{"formula": "PbBi", "sg": "P4/mmm, #123", "case": "(1 1 0) surface, film 7.5 angstroms in thickness", "xc": "PW91", "vacuum work function [eV]": 3.98}